Compound & Space group & System & Method & Remark & Surface energy per unit area [J/m^2] \\
\hline
SrMg2Bi2 & C2/m & (100) surface, 9.8 Å film & WC & doubtful: it includes the strain energy of another functional's geometry & 0.67 \\
Ag$_{2}$Cu$_{7}$ (110) surface & I4/mmm, no. 139 & 5.8 Å thick layer & DFT (PBEsol) & - & 1.54 \\
KZnP (11$\bar{2}$0) surface & P$\bar{6}$m2, no. 187 & 8.1 Å thick layer & r²SCAN+rVV10 & - & 0.70 \\
SrCu$_{3}$Si$_{2}$ (10$\bar{1}$0) surface & P6$_{3}$/mmc, no. 194 & 10.4 Å thick layer & vdW-DF-cx & doubtful: it includes the strain energy of another functional's geometry & 1.69 \\
MoNiAs (10$\bar{1}$0) surface & P$\bar{6}$2m, no. 189 & 10.3 Å thick layer & PET-OMat-S (machine-learned potential) & - & 1.55 \\
TaNbW6 & Imm2 & (010) surface, 6.7 Å film & HSE06 hybrid DFT & doubtful: it includes the strain energy of another functional's geometry & 3.66 \\
Sc$_{3}$Si (110) surface & Pnma, no. 62 & 8.2 Å thick layer & LDA (VWN) & doubtful: it includes the strain energy of another functional's geometry & 1.54 \\
MoIr$_{4}$Cu$_{3}$Al$_{4}$ (100) surface & C2, no. 5 & 4.1 Å thick layer & PET-OMat-S (machine-learned potential) & - & 2.15 \\
Mg$_{6}$Pd$_{2}$Cu (11$\bar{2}$0) surface & P$\bar{3}$m1, no. 164 & 9.1 Å thick layer & HSE06 hybrid DFT & doubtful: it includes the strain energy of another functional's geometry & 0.88 \\
Zr$_{2}$Ni$_{2}$Au (101) surface & P4/mbm, no. 127 & 10.4 Å thick layer & r2SCAN meta-GGA & - & 2.00 \\
YHfNi & P4/nmm & (101) surface, 14.6 Å film & MACE-MPA-0 (machine-learned potential) & - & 1.43 \\
Ta$_{4}$Ir (100) surface & I4/m, no. 87 & 10.7 Å thick layer & BEEF-vdW & doubtful: it includes the strain energy of another functional's geometry & 2.82 \\
Hf4GeC2Bi & P-6m2 & (11-20) surface, 8.3 Å film & PET-OMAD-S (machine-learned potential) & - & 1.97 \\
SrCuZn$_{3}$ (100) surface & Cmcm, no. 63 & 9.0 Å thick layer & HSE06 hybrid DFT & doubtful: it includes the strain energy of another functional's geometry & 0.77 \\
MgBi$_{2}$O$_{4}$ (010) surface & C2/m, no. 12 & 5.0 Å thick layer & PBEsol+D3(BJ) & doubtful: it includes the strain energy of another functional's geometry & 1.59 \\
HfPdCu & P4/mmm & (110) surface, 4.7 Å film & r²SCAN+SOC & doubtful: it includes the strain energy of another functional's geometry & 1.67 \\
PdAuSn & I4mm & (110) surface, 10.0 Å film & HSE12s & doubtful: it includes the strain energy of another functional's geometry & 0.50 \\
BaPt2GeBi & P21/m & (100) surface, 14.3 Å film & r²SCAN+SOC & - & 0.62 \\
BaNiAuP (100) surface & P4/nmm, no. 129 & 3.9 Å thick layer & r2SCAN meta-GGA & - & 0.75 \\
AgGa$_{4}$Al$_{3}$ (010) surface & C2/m, no. 12 & 4.3 Å thick layer & HSE12s & doubtful: it includes the strain energy of another functional's geometry & 0.70 \\
ScHfIrPd (110) surface & F$\bar{4}$3m, no. 216 & 6.9 Å thick layer & PET-OMat-S (machine-learned potential) & - & 1.34 \\
CrIr$_{5}$ (110) surface & P4/mmm, no. 123 & 3.8 Å thick layer & DFT (PBEsol) & - & 3.39 \\
RhPt$_{8}$Pd$_{2}$ (100) surface & C2/m, no. 12 & 13.6 Å thick layer & HSE12s & doubtful: it includes the strain energy of another functional's geometry & 1.73 \\
YAu2In & P63/mmc & (11-20) surface, 9.4 Å film & HSE06 hybrid DFT & doubtful: it includes the strain energy of another functional's geometry & 1.10 \\